Calculated properties

adsorbate-free diamond(001)-2×1, neutral Si atom on C's site, 1.01 nm² cell by ωB97M-V//r2SCAN+rVV10 (remark: r2SCAN+rVV10 missed its lab check; its electronic state is in doubt) → second-layer (first subsurface layer) segregation energy, referenced to the ninth layer, negative if favourable -2.46 eV, ΔE_seg (L9 → L3, trough site between dimer rows), <0 favourable -2.15 eV, segregation energy from the ninth to the fourth atomic layer (between the dimer rows), negative if favourable -1.53 eV, segregation energy to the 6th atomic layer from the 9th (negative = energetically favored) -0.07 eV
hydroxylated monoclinic HfO2(-111) slab carrying 2.3 bridging and 2.3 terminal OH groups per square nanometer, band of the bend of OH bonded to two Hf (mixed with the Si-O stretch of O bonded to Hf and Si; the higher in wavenumber of 2 such; one mode per cell) at the reacting site after the step O-H* + SiMe3Cl → O-SiMe3* + HCl, 1.3 nm² cell by rev-vdW-DF2 (remark: such values missed their lab check in r2SCAN+rVV10; the product may have lower forms) → ω_harm 975 1/cm
Nb6 cluster adsorbed on monolayer MoSe2, lowest form found, unreacted with the surface by r2SCAN+rVV10 (remark: this method missed its lab check) → average adatom–adatom binding energy per atom of the cluster, isolated-adatom reference (positive = attractive) 2.25 eV, detachment energy of one atom to an isolated adatom 3.17 eV, ΔE per atom relative to bulk metal 2.34 eV, cohesive energy per atom of the adsorbed cluster, including its bonding to the surface, vs. free atoms (positive = bound) 4.42 eV, fragmentation energy into adsorbed clusters of 3 and 3 atoms 4.30 eV
tungsten silicide [I4/mmm, no. 139], vacancy-assisted iridium migration, starting from Ir on Si's site and a vacancy of Si, whose lowest pair has Ir moved to W's site by RPBE on r2SCAN geometries (remark: the same calculation in r2SCAN missed its lab check; may not be converged with the cell's size; an upper bound; sensitive to the numerical settings) → activation energy for diffusion with a frozen-in vacancy concentration 0.31 eV